## Ti-Nb-Al compound TiNb2Al9 [C2/m], (100) slab, 13.6 Å slab
LDA results
surface energy γ: 1.92 J/m2

## fluorite CdF2 [Fm-3m], (111) surface, 19.0 Å film
PET-MAD-S 1.6+D3(BJ) (machine-learned potential) results
surface energy γ: 0.62 J/m2

## δ-titanium hydride(111) surface, 10.2 Å slab
MACE-MPA-0 (machine-learned potential) results
surface energy γ: 1.42 J/m2

## ScAlPAs [Pmn21], (100) surface, 8.2 Å film
PET-MAD-S 1.6 (machine-learned potential) results
remark: doubtful: the cells may differ in a second way, such as a distortion that only some of them made, so their differences needn't come from the stated change
surface energy γ: 0.54 J/m2

## LiMg2Pt [Fm-3m], (110) surface, 4.5 Å film
WC results
remark: doubtful: it includes the strain energy of another functional's geometry
surface energy γ: 1.01 J/m2

## scandia(0001) surface [R-3c], 4.7 Å slab
SevenNet-l3i5 (machine-learned potential) results
surface energy γ: 1.30 J/m2

## Ag3Cd [P63/mmc], (0001) surface, 7.2 Å film
PBEsol results
surface energy γ: 0.89 J/m2

## InBNAs(11-20) surface [R3m], 6.9 Å slab
PBE results
remark: doubtful: it includes the strain energy of another functional's geometry
surface energy γ: 0.70 J/m2

## lithium cobalt arsenide (LiCoAs) [P4/nmm], (001) slab, 12.3 Å slab
r2SCAN results
remark: doubtful: it includes the strain energy of another functional's geometry
surface energy γ: 0.42 J/m2

## CuVOTe(100) surface [P4/nmm], 5.4 Å slab
PBEsol results
surface energy γ: 0.61 J/m2

## Ta-W-Mo compound TaWMo [Fmm2], (100) slab, 7.9 Å slab
PET-OMat-S (machine-learned potential) results
surface energy γ: 3.37 J/m2

## ordered W0.6Mo0.4(010) surface [Fmmm], 6.7 Å slab
r2SCAN results
surface energy γ: 3.40 J/m2